DFT-PBEsol gives BiLi12Sb3 (Imm2, No. 44) a volume of 19.6 Å³ per atom.
DFT (LDA) gives neutral nitrogen in an interstitial position (N_i) in OSi3Ti5 (P63/mcm, No. 193) (36-atom cell, μ_i = μ_i(pure element)) (remark: doubtful: it includes the strain energy of another functional's geometry) a defect formation energy of -0.95 eV.
DFT-HSE06 gives Cs2SnTe4Zn (I-42m, No. 121) a bulk modulus of 15 GPa.
PET-OMAD-S (machine-learned potential) predicts that a neutral Ta vacancy (17-fold site) in Ta5Si3N (P63/mcm) (36-atom cell, from the pure elements) has a defect formation energy of 2.14 eV.
DFT-PBEsol predicts that SrCa4O5 (C2/m) (remark: without LO-TO splitting) has a top optical phonon of 466 cm⁻¹.
DFT-r2SCAN gives AgCu2Y6Zn3 (I4mm, No. 107) a density of states within about 0.4 eV of the Fermi level of 0.719 states/eV per atom, a shear modulus (Hill average) of 34.02 GPa, a Young's modulus (Hill average) of 87.67 GPa, a Poisson's ratio (Hill average) of 0.289, a longitudinal speed of sound in a polycrystal of 4.365 km/s and a transverse speed of sound in a polycrystal of 2.380 km/s.
DFT-r2SCAN gives germanium substituting for arsenic (Ge_As) (site 1 of 4) in As4GaIn7Sb4 (Pm, No. 6) (substitution level 1/8) a substitution energy of 0.96 eV.
vdW-DF2 predicts that Ag4Al3 (R3) has a density of states within about 0.4 eV of the Fermi level of 0.319 states/eV per atom.
DFT-r2SCAN predicts that a (110)-oriented surface of NbSi4Ti (C2/m, No. 12) (10.2 Å thick film) has a mean distance to the nearest neighbour of 2.468 Å, a distance between the film's outermost nuclei of 9.074 Å and a shortest distance between two atoms of 2.354 Å.
DFT (LDA) predicts that a (10-10)-oriented surface of Co2Ir2Ru (P-3m1, No. 164) (9.2 Å thick film) (remark: doubtful: it includes the strain energy of another functional's geometry) has a surface energy of 3.70 J/m².
HSE12 predicts that a (001)-oriented surface of FeSSe (P213, No. 198) (8.3 Å thick film) has a theoretical band gap of 3.11 eV.
DFT-HSE06 predicts that Ge2PdPt7Si4Sn2Zr8 (Cm, No. 8) has a theoretical band gap of 1.40 eV.
DFT-r2SCAN gives neutral gallium on the aluminum site (Ga_Al) in AlCu4GaScTi (P4/mmm, No. 123) (32-atom supercell) a mean outward shift of the defect site's first shell of neighbours of 0.015 Å and a largest shift of a host atom of 0.015 Å.
DFT-HSE06 gives Ga2MnWO8 (Cmmm) a hole mass (harmonic mean over directions) of 1.726 m_e and a largest spin moment on one atom of 2.739 μB.
PET-OMAD-S (machine-learned potential) predicts that the (101) surface of BaCaZn (P4/nmm) (11.1 Å film) has a surface energy of 0.47 J/m².
DFT-r2SCAN gives a neutral indium monovacancy (V_In) (site 8 of 8) in AsIn8N7 (Pm, No. 6) (32-atom supercell) a density of states within about 0.4 eV of the Fermi level of 0.093 states/eV per atom.
DFT-r2SCAN predicts that a (001)-oriented surface of LaO4Sb (I41/a, No. 88) (5.8 Å thick film) has an electron affinity of 3.79 eV.
DFT-PBEsol gives a (100)-oriented surface of AuPd3 (I4/mmm, No. 139) (5.9 Å thick film) a density of states within about 0.2 eV of the Fermi level of 1.817 states/eV per atom.
MS0 gives CsI6MnRb (F-43m, No. 216) an energy of formation of -1.10 eV per atom.
HSE06+D3(BJ) predicts that phosphorus substituting for sulfur (P_S) in S2Sn (C2/m, No. 12) (substitution level 1/24) (remark: doubtful: it includes the strain energy of another functional's geometry) has a substitution energy of 2.06 eV.
DFT-HSE06 gives a (100)-oriented surface of CuHfPd2 (Pmmn, No. 59) (4.5 Å thick film) a density of states within about 0.2 eV of the Fermi level of 0.348 states/eV per atom.
DFT (LDA) gives AuCoIn6NiPd (Pm, No. 6) (remark: doubtful: it includes the strain energy of another functional's geometry) an energy of formation of -0.22 eV per atom.
HSE06+D3(BJ) predicts that HfPt2S8Sn (Cm, No. 8) has a theoretical widest gap near the Fermi level of 1.607 eV and a theoretical gap between filled and empty levels of 1.607 eV.
MN15 gives Cl6Rb3Rh (P-3m1, No. 164) a theoretical band gap of 5.75 eV.